crystal, space group, system, method, result
LiCuO, I4/mmm, "(100)-oriented surface, 8.5 Å film", DFT-PBE, mean distance to the nearest neighbour 1.868 Å; distance between the film's outermost nuclei 7.884 Å; shortest distance between two atoms 1.837 Å
1T-tantalum disulfide, -, "two-dimensional crystal, 2 layers", PBE+D3(BJ), mean distance to the nearest neighbour 2.467 Å; height between the outermost atoms 8.880 Å; mean spacing of the layers 5.788 Å
Mg3Au, P63/mmc, "(0001) surface, 12.8 Å film", DFT-PBE, mean distance to the nearest neighbour 2.771 Å; distance between the film's outermost nuclei 11.28 Å; shortest distance between two atoms 2.721 Å
CoNiGeSi, P21, "(100)-oriented surface, 13.7 Å film", DFT-PBE, mean distance to the nearest neighbour 2.337 Å; distance between the film's outermost nuclei 12.53 Å; shortest distance between two atoms 2.284 Å